When Ge on Al's site next to Ge on Al's site in wurtzite AlN [P63mc] (charge -1, spin 1/2, about Cs symmetry, nucleus: Al with 4 N at 1.82 to 1.90 Å, 4.42 Å from the atom with the most spin, mean of 2 alike) is calculated with PBEsol on HSE06 geometries (remark: this charge is never the stable one; the isotropic part lacks core polarization), the isotropic ²⁷Al hyperfine coupling a is 9.12 MHz and the axial ²⁷Al hyperfine coupling b (A∥ = a + 2b) is 0.18 MHz. When the C-Ge pair (C_O–Ge_Al) in α-Al2O3 [R-3c, no. 167] (charge +1, spin 1, about C1 symmetry, nucleus: Al with 5 O at 1.79 to 1.99 Å and 1 C at 2.19 Å, 2.19 Å from the atom with the most spin) is calculated with HSE06 (remark: the isotropic part lacks core polarization), the isotropic ²⁷Al hyperfine coupling a is 19.1 MHz and the axial ²⁷Al hyperfine coupling b (A∥ = a + 2b) is 5.74 MHz.